Simulation summary

| compound | space group | system | method | remark | electron effective mass [m_0] |
|---|---|---|---|---|---|
| trigonal BaO$_8$Se$_2$Sr | #164 | - | LDA | - | 0.49 |
| monoclinic Al$_3$AsInP$_2$Sb | #8 | -2% biaxial strain in the (100) plane | optPBE-vdW | doubtful | 0.32 |